Ga5PAs3Sb [Imm2, orthorhombic]; GFN1-xTB (tight binding); bulk modulus 59 GPa
SrErIr4 [F-43m, cubic]; hybrid DFT (HSE06) (remark: doubtful: the run may have ended in a false, metastable or unconverged electronic or spin state); net moment 0.42 μB per atom